Formula & Space group & Method & Absorption of a small sphere in water (400 to 700 nm) [μm²/μm³] & Absorption of a small sphere in water (700 to 1350 nm) [μm²/μm³] \\
\hline
Sr2Pd4CuSn3 & P-4m2 & r2SCAN & 33 & 5.4 \\
Pt6TlSn & P4/mmm & r2SCAN & 10 & 2.1 \\
Ba2AgO2Cl2 & I4/mmm & r2SCAN & 7.9 & 20 \\
Mg6AgZn2 & P-3m1 & r2SCAN & 6.3 & 1.5 \\
CaNiRhGe2 & I-4m2 & r2SCAN & 19 & 6.9 \\
Au3Al2 & Pnma & r2SCAN & 14 & 3.2 \\
Ru2Rh3 & C2/m & r2SCAN & 5.6 & 1.5 \\
ScAuZn & P-6m2 & r2SCAN & 23 & 6.4 \\
Ca2Ni5C3 & P4/mbm & r2SCAN & 25 & 6.7 \\
La2Pd4Al5 & Fmmm & r2SCAN & 20 & 6.8 \\
La5Ga2 & Ibam & r2SCAN & 14 & 4.2 \\
antiperovskite La3PbC & - & r2SCAN & 14 & 6.8 \\
MgZrRuPt & F-43m & r2SCAN & 14 & 5.2 \\
K2LiTlSb2 & Ibam & r²SCAN+rVV10 & 14 & 3.6 \\
Ni4GaAl3 & P4/mmm & r2SCAN & 20 & 10 \\
Ca3Cu3Ge & C2/m & r2SCAN & 29 & 6.7 \\
BiCoRuO6 & P312 & r²SCAN+U & 16 & 7.2 \\
Zr3Ni & Cmcm & r2SCAN & 14 & 3.7 \\
PtIrSe4 & P2/m & r²SCAN+rVV10 & 13 & 6.4 \\
Ca2La2PdPt2 & C2/m & r2SCAN & 25 & 8.6 \\
Ru2ZrAl & P4/mmm & r2SCAN & 8.6 & 9.0 \\
Zr3GaCN & P-3m1 & r2SCAN & 17 & 5.2 \\
Ca4Ga3Al & Pmm2 & r2SCAN & 28 & 4.2 \\
TiPd6Au5 & Cmmm & r2SCAN & 13 & 3.5 \\